DFT results

| crystal | space group | case | method | remark | computed VBM–CBM gap [eV] |
|---|---|---|---|---|---|
| LaTiPt2Ge2 | P-3m1, no. 164 | - | HSE | - | 0.00 |
| TiRuIr6 | P4/mmm | - | GGA-PBEsol | - | 0.00 |
| LiRbS | P42/mmc, no. 131 | - | GW (G₀W₀@HSE06) | - | 3.34 |
| BaSrCrTaO6 | F-43m, no. 216 | at p = 6 GPa | HSE | not the ground state | 3.62 |